When oxygen vacancy near the HfSiO<sub>4</sub>/Si(001) interface (0.4 Å into the amorphous HfSiO4 from interface 1, the upper (001) face of Si against HfSiO4, total charge +2, reaction: H in the O vacancy + H on a nearby anion → the vacancy + H2) is calculated with HISS + transition-state theory with a kT/h prefactor (remark: one path at one site in one model; the reactants have a lower arrangement; not checked against measurements), the log10 of the zero-point-energy-corrected forward reaction frequency in Hz (s⁻¹) at 125 °C is 1.2 and the log10 of the zero-point-energy-corrected forward reaction frequency in Hz (s⁻¹) at 400 °C is 6.2.